r²SCAN run on Sr15Pd5O24 (space group R32) finished: average Bader volume per Sr atom = 16.4 Å³, average Bader volume per Pd atom = 12.1 Å³, average Bader volume per O atom = 13.9 Å³
r²SCAN run on Sr2Zn2Ga (space group C2/c) finished: average Bader volume per Sr atom = 21.6 Å³, average Bader volume per Zn atom = 26.8 Å³, average Bader volume per Ga atom = 31.6 Å³